Calculated properties

PBE+D3(BJ) gives TaPtAs2Br2 (Pm) (+1% uniaxial strain along [010], other dimensions held) a mean distance to the nearest neighbour of 2.581 Å, a shortest distance from Ta to its first shell of neighbours of 2.610 Å and a longest distance from Ta to its first shell of neighbours of 2.875 Å.
GGA-PBE predicts that TiSiO4 (P4122) has an energy relative to the F-43m order of 16.53 meV/atom and a highest zone-centre vibration of the computed cell of 1132 cm⁻¹.
r²SCAN gives hexagonal close-packed Pt a density of states within about 0.2 eV of the Fermi level of 1.541 states/eV per atom and a mean Fermi velocity of 3.901 10⁵ m/s.
GGA-PBEsol predicts that In3PAs2 (I-4m2, No. 119) has an elastic constant C44 of 37.20 GPa, a Poisson's ratio (Hill average) of 0.295, a Vickers hardness (empirical estimate) of 4.216 GPa, a longitudinal speed of sound in a polycrystal of 4.246 km/s, a transverse speed of sound in a polycrystal of 2.289 km/s and an elastic Debye temperature of 252.7 K.
GLLB-SC gives Cd3ZnSe4 (Cm) (+2% biaxial strain in the (010) plane, other dimensions held) a hole mass (harmonic mean over directions) of 0.274 m_e.
r²SCAN gives TaNbV3Mn (R3m) (remark: doubtful: it includes the strain energy of another functional's geometry) a formation energy of -0.2 eV/atom.
DFT-LDA predicts that NbTa3C4 (Pmmm, No. 47) has a density of states within about 0.2 eV of the Fermi level of 0.321 states/eV per atom.
PET-OMat-S (machine-learned potential) predicts that PdPtCo2Si4 (Pm, No. 6) has a shear modulus (Hill average) of 77.27 GPa and a Young's modulus (Hill average) of 201.8 GPa.
GGA-PBE gives In4N3As (Amm2) a longest distance from As to its first shell of neighbours of 2.534 Å.
r²SCAN gives NbNi4 (I4/m) a density of states within about 0.2 eV of the Fermi level of 1.044 states/eV per atom.
PBE+D3(BJ) gives Sb3AsSe3 (R3m) (-2.4% uniaxial strain along [1-100]) a lattice constant a of 10.12 Å, a lattice constant c of 6.599 Å, a density of 5.691 g/cm³, a mean distance to the nearest neighbour of 2.487 Å, a shortest distance from Se to its first shell of neighbours of 2.405 Å and a longest distance from Se to its first shell of neighbours of 2.594 Å.
GW (G₀W₀@PBE) gives cubic BaSnO3 (Pm-3m) a computed band gap of 1.3 eV. In experiments on it, the band gap is 3.1 eV (perovskite).
GGA-PBE gives chalcopyrite GaLiTe2 (I-42d, No. 122) a lowest optical phonon at the zone centre (negative if imaginary) of 47.07 cm⁻¹.
HSE predicts that PdCaCl6 (R-3, No. 148) has a computed smallest direct gap of 2.375 eV.
PET-MAD-S 1.6 (machine-learned potential) predicts that Mg2ScKF8 (Cm, No. 8) has a volume of 13 Å³/atom.
GGA-PBEsol predicts that V3Ni (Pm-3n) has a formation energy of -0.2 eV/atom.